- monoclinic Ba4SnTe3S12 (Pm): r2SCAN (remark: doubtful: it includes the strain energy of another functional's geometry) E_mix (ref. BaTeS3 and BaSnS3, both Pnma) 38.85 meV/atom